Simulation summary

bare Ge(100), with buckled dimers (p(2×2)) versus amorphous SiO2 with 4.1 OH per nm², initial uptake of SiH4 with no inhibitor, precursor at 10 Pa | transition-state theory on r2SCAN+rVV10 (no better than guessing on published processes) (remark: this method missed its lab check on sticking probabilities; first steps on ideal surfaces, not a film's selectivity; one patch of a glass that a learned potential made; the limits are for a further step that takes 1 s or no time; the slab has a lower form; this approach missed its lab check on selectivity) | log10(uptake rate on bare Ge / uptake rate on SiO2) at 500 °C (lower bound) 5.5 | log10(uptake rate on bare Ge / uptake rate on SiO2) at 600 °C (lower bound) 3.6 | log10 uptake rate ratio (bare Ge/SiO2, 500 °C, upper bound) 7.0 | log10 uptake rate ratio (bare Ge/SiO2, 600 °C, upper bound) 6.4